Simulation summary

At the DFT (r2SCAN) level, a dilute V solute in NaCl-type hafnium(IV) carbide shows a Hf-site substitutional solution enthalpy of V of -0.15 eV, a Hf-site substitutional solution enthalpy of V at solute saturation of 1.06 eV, a relaxation volume of V on the Hf site of -6.9 Å^3 and a binding energy between a vacancy and substitutional vanadium on the hafnium site of 0.48 eV.